Calculated properties

monoclinic Lu2O3 in C2/m by r2SCAN → clamped-ion permittivity ε$_∞$ computed with the r2SCAN functional 4.15; vs experimental value: Lu2O3 (Ia-3): electronic permittivity = 4
CuLuSe$_2$ in P3m1 by r2SCAN → clamped-ion permittivity ε$_∞$ computed with the r2SCAN functional 8.64